When one aluminum atom on an unsupported GaSe monolayer with one selenium vacancy on the upper side is calculated with rev-vdW-DF2 on r2SCAN+rVV10 geometries (remark: not checked against measurements; may not be converged; a lower state that displaces an atom of the sheet isn't counted), the penetration barrier through the sheet from the most stable site is 1.72 eV.

When Al on free-standing pristine 1L 1H-WSe2 under +6% biaxial strain (tensile) is calculated with r2SCAN+rVV10 (remark: not checked against measurements), the penetration barrier through the sheet from the most stable site is 2.20 eV.

When single zinc atom on free-standing graphene with a divacancy whose 4 rim atoms alternate N, O, N, ... is calculated with rev-vdW-DF2 on r2SCAN+rVV10 geometries (remark: not checked against measurements; leaving the opening costs more), the penetration barrier through the sheet from the most stable site is 0.37 eV.

When one Au atom on suspended single-layer 1H-MoSe2 with a vacancy cluster of one Mo plus three nearest-neighbour Se atoms, cut from the top face is calculated with HSE06+rVV10 on r2SCAN+rVV10 geometries (remark: not checked against measurements; leaving the opening costs more), the penetration barrier through the sheet from the most stable site is 0.47 eV.

When one Zr atom on a free-standing pristine PtS2 monolayer with the octahedral 1T structure is calculated with rev-vdW-DF2 on r2SCAN+rVV10 geometries (remark: not checked against measurements), the penetration barrier through the sheet from the most stable site is 2.81 eV.

When one Mo atom on a free-standing pristine SnS2 monolayer with the octahedral 1T structure is calculated with rev-vdW-DF2 on r2SCAN+rVV10 geometries (remark: not checked against measurements; assumes that the spin changes freely), the penetration barrier through the sheet from the most stable site is 3.23 eV.

We ran rev-vdW-DF2 on one Ag atom on free-standing monolayer 1H-TaS2 with one Ta vacancy (remark: not checked against measurements; leaving the opening costs more) and found that its penetration barrier through the sheet from the most stable site is 0.99 eV.

When V single atom on defective free-standing 1H-MoS2 monolayer with one missing Mo atom is calculated with rev-vdW-DF2 on r2SCAN+rVV10 geometries (remark: not checked against measurements; leaving the opening costs more), the penetration barrier through the sheet from the most stable site is 6.04 eV.